Sc₂Ru₃Al [Cmmm, orthorhombic], (100) surface, 4.3 Å slab
functional: r2SCAN meta-GGA
average nearest-neighbor distance ⟨dNN⟩: 2.542 Å
distance between the top and bottom atomic planes of the slab: 3.296 Å
shortest interatomic distance d_min: 2.482 Å

Cu2HgSnTe4 [I-42m], W substituting for Hg, 1 in 4
functional: DFT (PBEsol)
remark: doubtful: the cell isn't fully relaxed
total spin moment ms of the cell: 0.215 μB
maximum atom-resolved spin moment: 0.138 μB

HSbS₂ [P1̄, triclinic], neutral vacancy on the S sublattice (next to 1 Sb), cell size N_atoms = 32
functional: DFT-LDA
calculated max. energy gap near EF: 1.059 eV
calculated electronic gap between occupied and empty levels: 1.059 eV

BaAgZn2 [R3m]
functional: PET-OMAD-S (machine-learned potential)
formation energy from the elements: -0.17 eV per atom

CaYSeS [R3m], (11-20) surface, 9.9 Å film
functional: DFT (PBEsol)
vacuum work function: 2.45 eV

Pb7S3Se4 [C2/m], P substituting for S (site 1 of 2), 1 in 9
functional: HSE06 hybrid DFT
calculated max. energy gap near EF: 0.559 eV
calculated electronic gap between occupied and empty levels: 0.000 eV

Nb₂W₂O₁₁ [R3̄m, rhombohedral]
functional: rVV10
elastic stiffness coefficient c33: 39.81 GPa
elastic stiffness coefficient c44: 18.69 GPa
Poisson's ratio from the Hill-averaged bulk and shear moduli: 0.300

PdCu₇ [Fm3̄m, cubic], Ni substituting for Pd, 1 of 4 replaced
functional: HSE06 hybrid DFT
remark: doubtful: it includes the strain energy of another functional's geometry
ΔE_sub: 0.84 eV